Within r²SCANh, PbGa26N27 (space group Fm-3m) is found to have a computed band gap of 0.00 eV.
Within r²SCAN, an isolated Ir solute atom in IrSi15Zr48 (space group P1, triclinic) is found to have a heat of solution of the dopant of -1.78 eV, a heat of solution of the dopant at saturation of 0.51 eV, a change of volume by one atom of the dopant of 1.8 Å³ and a binding energy of the dopant with a vacancy of 0.20 eV.
A Si interstitial defect in NTiZr2 (space group Immm, orthorhombic) was studied in r²SCAN, where its binding energy of one added Si atom equals -0.85 eV, its volume that one added Si atom takes up equals 18.5 Å³ and its change of the cell's net moment with one Si atom added equals 0.00 μB.
Within HSE, Ba2Co4La2O11 (space group Pmmm, orthorhombic) is found to have a computed least direct gap of 2.35 eV, a density of 6.66 g/cm³ and an energy above competing phases of 12 meV/atom.
Within r²SCAN, N4SiTa3 (210) (space group Pm-3m, cubic) (remark: perhaps lowered by a distortion) is found to have a surface energy of 0.33 J/m².
Within r²SCAN, monoclinic AlNbO4 (space group C2/m) is found to have a depth of the self-trapped electron's level of 1.20 eV, an electron self-trapping energy of 0.38 eV and a self-trapping energy of an electron on a metal or metalloid of 0.38 eV.
Ge3As2Se6 (space group R-3m) was studied in HSE, where its computed least direct gap equals 0.60 eV and its computed band gap with spin-orbit coupling equals 0.55 eV.
Hf2TcFe3 (space group P63/mmc) was studied in r²SCAN, where its net moment equals 0.00 μB per atom.
Bi7Ni8WY8 (space group F-43m, cubic) was studied in r²SCAN (remark: the magnetic order is undecided), where its largest atomic moment equals 0.42 μB, its magnetisation equals 0.02 T and its lead of parallel spins over the best other order equals 2 meV per magnetic atom.
Within r²SCAN, CrCu8S8Se4Sn3 (space group Cm, monoclinic) is found to have a largest atomic moment of 2.73 μB, a magnetisation of 0.00 T, a size of the spin polarisation at Fermi level of 0.00 % and a lead of parallel spins over the best other order of -17 meV per magnetic atom.
Within PET-MAD, on structures that it relaxed and DFT didn't, the (010) surface of VAlB (space group Cmcm) (remark: on (010), next to Al) is found to have a barrier to splitting gaseous H2O by a learned potential, which relaxed the structures of 0.06 eV, a barrier to splitting adsorbed H2O by a learned potential, which relaxed the structures of 0.66 eV, a transition-state energy for splitting H2O by a learned potential, which relaxed the structures of 0.06 eV and an energy of H2O's fragments side by side by a learned potential, which relaxed the structures of -1.16 eV.
K2Pb2Te3 (space group I2_13, cubic) was studied in r²SCAN+rVV10, where its net moment equals 0.00 μB per atom.